Cu4SnGeS6 in Cm, +2% biaxial strain in the (100) plane by HSEsol → calculated smallest direct gap 0.481 eV
yttrium indium gallium nitride YInGa2N4 in I-4 by HSE06 → calculated smallest direct gap 2.618 eV